DFT results

## γ-Nb₅Si₃, platinum atom occupying a silicon lattice site, 8.33% Pt
HSE06 hybrid DFT results
average DOS within approximately ±0.4 eV of the Fermi level: 0.469 states/eV per atom